According to HSE06 hybrid DFT, PdNiAuIn [Pmmm] has a formation enthalpy of -0.33 eV per atom.